Computed values

Q: What does ωB97M(2)//PBE0-D3(BJ) give for the gas-phase reaction Bi(OtBu)3 + HF → BiF(OtBu)2 + tBuOH (remark: not checked against measurements)?
A: The reaction enthalpy change, ΔH$_{rxn}$ (298 K) is -39.1 kJ/mol.

Q: What does ωB97M-V//ωB97X-D3(BJ) give for the gas-phase reaction Hf(CH3O)3Cp + cyclo[NHSiH2NHSiH2] → Hf(cyclo[NSiH2NHSiH2])(CH3O)2Cp + CH3OH (second reactant: a molecular model of a silazane ring of two Si; surface modeled: silicon nitride) (remark: not checked against measurements; a structure keeps a stray imaginary mode)?
A: The enthalpy change from reactants to products at 298 K is 34.4 kJ/mol, the reaction Gibbs energy Δ$_{r}$G at 100 °C and 1 bar is 40.1 kJ/mol, the reaction Gibbs energy Δ$_{r}$G at 200 °C and 1 bar is 41.8 kJ/mol, the reaction Gibbs energy Δ$_{r}$G at 300 °C and 1 bar is 43.6 kJ/mol and the reaction Gibbs energy Δ$_{r}$G at 400 °C and 1 bar is 45.3 kJ/mol.

Task: estimate the ωB97M-V//ωB97X-D3(BJ) result for the gas-phase abstraction Ru(C6H6)(chd) + CH3 → Ru(cyclo[CH2CHCHCHCHCH])(C6H6) + CH4 (chd: 1,3-cyclohexadiene) (remark: this method missed its lab check on transition metals' reaction enthalpies).
Answer: enthalpy change from reactants to products at 298 K -85.8 kJ/mol, reaction Gibbs energy Δ$_{r}$G at 100 °C and 1 bar -84.7 kJ/mol, reaction Gibbs energy Δ$_{r}$G at 200 °C and 1 bar -84.3 kJ/mol, reaction Gibbs energy Δ$_{r}$G at 300 °C and 1 bar -83.7 kJ/mol and reaction Gibbs energy Δ$_{r}$G at 400 °C and 1 bar -83.1 kJ/mol

Q: What does ωB97M(2)//PBE0-D3(BJ) give for the gas-phase reaction Sn(NEtMe)2 → SnH(NEtMe) + MeN=CHMe (remark: not checked against measurements)?
A: The reaction enthalpy change, ΔH$_{rxn}$ (298 K) is 112.3 kJ/mol.

Q: What does r2SCAN-D4//PBE0-D3(BJ) give for the gas-phase reaction Al(C2H5)2Cl → Al(C2H5) + CH3CH2Cl (remark: not checked against measurements)?
A: The molar enthalpy of reaction at 298 K is 344.3 kJ/mol.

Task: estimate the ωB97M-V//ωB97X-D3(BJ) result for the gas-phase reaction MoO2Br2 + Si(OH)2(OSiH3)2 → MoO2(OSi(OH)(OSiH3)2)Br + HBr (second reactant: a molecular model of a geminal silanol; surface modeled: silica) (remark: not checked against measurements).
Answer: enthalpy change from reactants to products at 298 K -0.6 kJ/mol, reaction Gibbs energy Δ$_{r}$G at 100 °C and 1 bar 16.4 kJ/mol, reaction Gibbs energy Δ$_{r}$G at 200 °C and 1 bar 21.5 kJ/mol, reaction Gibbs energy Δ$_{r}$G at 300 °C and 1 bar 26.7 kJ/mol and reaction Gibbs energy Δ$_{r}$G at 400 °C and 1 bar 31.8 kJ/mol

Task: estimate the CCSD(T)//PBE0-D3(BJ) result for the gas-phase reaction SiH3(NHEt) → SiH4 + HN=CHMe (remark: not checked against measurements).
Answer: reaction enthalpy change, ΔH$_{rxn}$ (298 K) 127.2 kJ/mol

Q: What does CCSD(T)//PBE0-D3(BJ) give for the gas-phase reaction NbI3 → NbI2 + I (remark: not checked against measurements)?
A: The molar enthalpy of reaction at 298 K is 283.0 kJ/mol.

Q: What does r2SCAN-D4//PBE0-D3(BJ) give for the gas-phase reaction PH2(NCO) → PH + HNCO (remark: not checked against measurements)?
A: The reaction enthalpy change, ΔH$_{rxn}$ (298 K) is 200.5 kJ/mol.

Q: What does optB88-vdW//PBE0-D3(BJ) give for the gas-phase reaction PtI2 → PtI + I (remark: not checked against measurements; spin-orbit coupling is treated only roughly)?
A: The molar enthalpy of reaction at 298 K is 259.7 kJ/mol.

Task: estimate the r2SCAN-D4//ωB97X-D3(BJ) result for the protolytic elimination of HCl from Al(CH$_{3}$)$_{2}$Cl + CH$_{3}$OH to form Al(CH$_{3}$O)(CH$_{3}$)$_{2}$ in the gas phase.
Answer: enthalpy change from reactants to products at 298 K 28.7 kJ/mol

Q: What does PBE0-D3(BJ) give for the gas-phase reaction Al(N(CH3)2)F2 → Al(CH3NCH2)F + HF (remark: not checked against measurements)?
A: The molar enthalpy of reaction at 298 K is 361.6 kJ/mol and the ΔS$_{reaction}$ (T = 298 K, P = 1 bar) is 160 J/(mol K).

Task: estimate the ωB97M-V//PBE0-D3(BJ) result for the gas-phase reaction SiMe3(NMe2) + HF → SiMe3F + HNMe2 (remark: not checked against measurements).
Answer: reaction enthalpy change, ΔH$_{rxn}$ (298 K) -95.1 kJ/mol, ΔG$_{rxn}$ at 298 K and 1 bar -101 kJ/mol, ΔG$_{rxn}$ at 500 K and 1 bar -105 kJ/mol and ΔG$_{rxn}$ at 700 K and 1 bar -109 kJ/mol

Task: estimate the PW6B95-D3(BJ)//ωB97X-D3(BJ) result for the gas-phase reaction SiCl(CH3)3 + Si(OH)(NH2)3 → Si(CH3)3(OSi(NH2)3) + HCl (second reactant: a molecular model of a silanol on nitride; surface modeled: silicon nitride) (remark: not checked against measurements).
Answer: enthalpy change from reactants to products at 298 K -13.7 kJ/mol

Task: estimate the ωB97M(2)//PBE0-D3(BJ) result for the gas-phase reaction Al(dmap)Cl2 → Al(CH3)Cl2 + CH3N(CH3)CH2CHO (dmap: 1-dimethylamino-2-propoxide) (remark: not checked against measurements).
Answer: molar enthalpy of reaction at 298 K 301.8 kJ/mol

Q: What does ωB97M(2)//PBE0-D3(BJ) give for the gas-phase reaction SiCl(CH3)3 → SiCl(CH3)2 + CH3 (remark: not checked against measurements)?
A: The molar enthalpy of reaction at 298 K is 396.3 kJ/mol.

Q: What does PBE0-D3(BJ) give for the gas-phase reaction In(OiPr)3 + HF → InF(OiPr)2 + iPrOH (remark: not checked against measurements)?
A: The reaction enthalpy change, ΔH$_{rxn}$ (298 K) is -24.2 kJ/mol and the entropy of reaction, ΔS$_{rxn}$ (T = 298 K, P = 1 bar) is 50 J/(mol K).

Task: estimate the ωB97M-V//PBE0-D3(BJ) result for the gas-phase reaction IrO2 → IrO + O (remark: not checked against measurements; spin-orbit coupling is treated only roughly).
Answer: molar enthalpy of reaction at 298 K 523.1 kJ/mol

Q: What does ωB97M-V//ωB97X-D3(BJ) give for the gas-phase ligand exchange PtF6 + Si2H6 → PtHF5 + SiH3SiH2F (remark: not checked against measurements; a species has a lower, rearranged form; strong spin-orbit coupling is left out)?
A: The enthalpy change from reactants to products at 298 K is -227.5 kJ/mol, the reaction Gibbs energy Δ$_{r}$G at 100 °C and 1 bar is -248.5 kJ/mol, the reaction Gibbs energy Δ$_{r}$G at 200 °C and 1 bar is -253.7 kJ/mol, the reaction Gibbs energy Δ$_{r}$G at 300 °C and 1 bar is -258.9 kJ/mol and the reaction Gibbs energy Δ$_{r}$G at 400 °C and 1 bar is -264.1 kJ/mol.

Q: What does ωB97M-V//PBE0-D3(BJ) give for the gas-phase reaction Ni(EtCp)2 + HF → Ni(EtCp)F + EtCpH (remark: not checked against measurements)?
A: The reaction enthalpy change, ΔH$_{rxn}$ (298 K) is 57.1 kJ/mol, the ΔG$_{rxn}$ at 298 K and 1 bar is 40 kJ/mol, the ΔG$_{rxn}$ at 500 K and 1 bar is 28 kJ/mol and the ΔG$_{rxn}$ at 700 K and 1 bar is 18 kJ/mol.

Task: estimate the PBE0-D3(BJ)//ωB97X-D3(BJ) result for the reaction of WF$_{6}$ with SiH$_{4}$ to form W(SiH$_{3}$)F$_{5}$ and HF in the gas phase (remark: not checked against measurements).
Answer: enthalpy change from reactants to products at 298 K 153.3 kJ/mol

Task: estimate the CCSD(T)//PBE0-D3(BJ) result for the gas-phase reaction HfCl3(NHEt) → HfHCl3 + HN=CHMe (remark: not checked against measurements).
Answer: reaction enthalpy change, ΔH$_{rxn}$ (298 K) 222.8 kJ/mol

Task: estimate the r2SCAN+rVV10//PBE0-D3(BJ) result for the gas-phase reaction Al(Me-amd)(CH3)2 → Al(CH3)2 + Me-amd (Me-amd: N,N'-dimethylacetamidinate) (remark: not checked against measurements).
Answer: molar enthalpy of reaction at 298 K 475.5 kJ/mol

Task: estimate the ωB97M-V//ωB97X-D3(BJ) result for the Al(CH$_{2}$)(CH$_{3}$)$_{2}$ + H$_{2}$O abstraction channel of the gas-phase Al(CH$_{3}$)$_{3}$ + OH reaction.
Answer: enthalpy change from reactants to products at 298 K -79.0 kJ/mol, reaction Gibbs energy Δ$_{r}$G at 100 °C and 1 bar -84.5 kJ/mol, reaction Gibbs energy Δ$_{r}$G at 200 °C and 1 bar -86.4 kJ/mol, reaction Gibbs energy Δ$_{r}$G at 300 °C and 1 bar -88.4 kJ/mol and reaction Gibbs energy Δ$_{r}$G at 400 °C and 1 bar -90.4 kJ/mol